r²SCAN+rVV10 predicts that the NiAl(110)–Sn-ended Ti₂SnC(0001) (211 MAX structure) interface has a work of separation W_sep of 2.00 J/m^2, a work of adhesion (capped at twice the metal surface energy) of 2.00 J/m^2, a wetting angle of 89.9 degrees and an interfacial distance of 2.43 Å.
r²SCAN+rVV10 with HSE06 band edges gives ZnAl₂O₄(100) (Fd3̄m) with a NaCl(100) (Fm3̄m) overlayer a valence band discontinuity ΔEv (positive if higher in NaCl) of -0.376 eV and a conduction band discontinuity ΔEc (positive if higher in NaCl) of 0.270 eV.
r²SCAN+rVV10 with HSE06 band edges predicts that the VTc(100) (Pm3̄m)/RbHgF₃(100) (Pm3̄m) interface (remark: this method failed a lab check: a barrier's change between two metals on one substrate) has an n-type SBH of -0.148 eV and a p-type SBH of 2.37 eV.
r²SCAN+rVV10 predicts that the Pt₆Si₅(001) (P2₁/m)/Ar(111) (Fm3̄m) interface has a shortest interfacial contact distance of 3.85 Å and an interface dipole barrier of 0.356 eV.